[DFT-r2SCAN] Au₄Li₃ (No. 71): formation energy = -0.48 eV per atom
[optB88-vdW] Zn₃Hg₂Se₂Te₃ (No. 44) (remark: doubtful: it includes the strain energy of another functional's geometry): formation energy = -0.36 eV per atom
[r²SCAN+rVV10] YFe4P12 (Im-3): formation energy = -0.57 eV per atom
[MACE-MPA-0 (machine-learned potential)] CaZr₂TeO₈ (No. 65): formation energy = -2.69 eV per atom
[r²SCAN+D3(BJ)] ScI₃ (No. 148): formation energy = -1.73 eV per atom; vs observed: formation enthalpy = -552 kJ/mol, or -1.43 eV/atom (FeCl3 type, 298 K)
[MACE-MPA-0 (machine-learned potential)] ZnN₂O₆ (No. 205): formation energy = -0.73 eV per atom; vs observed: formation enthalpy = -483.7 kJ/mol, or -0.557 eV/atom (298 K)
[MACE-MPA-0 (machine-learned potential)] Nb3S4 (P-3m1) (remark: doubtful: it includes the strain energy of another functional's geometry): formation energy = -1.05 eV per atom
[DFT-HSE06] Ti₂Mo₂AlC₃ (No. 156): formation energy = -0.56 eV per atom